Simulation summary

## BrI<sub>6</sub>Li<sub>7</sub> (R3)
r²SCAN results
average volume per atom: 32 Å3/atom

## AuPt<sub>2</sub>Sb<sub>2</sub>Sc<sub>3</sub>Si (Imm2)
r²SCAN results
bulk elastic modulus: 117 GPa

## OsB<sub>2</sub> (osmium diboride) (Pnma)
HSE06 results
net magnetization: 0.0 μB per atom

## theta-Al2O3 (C2/m), temperature: 300
r²SCAN results
maximum directional lattice thermal conductivity at 300 K from the Boltzmann transport equation with r2SCAN: 49.68 W/m-K
κ<sub>L</sub> (avg., isotopically pure, 300 K, r2SCAN-BTE): 37.95 W/m-K
r2SCAN BTE 4ph share of heat-carrying phonon scattering at T = 300 K: 3.3 %
phonon MFP at 50% of cumulative κ<sub>L</sub> at 300 K from the Boltzmann transport equation with r2SCAN: 51.9 nm
a-axis lattice thermal conductivity at 300 K (r2SCAN, phonon BTE): 28.27 W/m-K
BTE-calculated b-direction phonon thermal conductivity κ<sub>ph</sub> at 300 K in r2SCAN: 49.68 W/m-K
measured: Al2O3 (corundum, R-3c): thermal conductivity 0.3 W/(cm K) (in the basal plane, 298 K)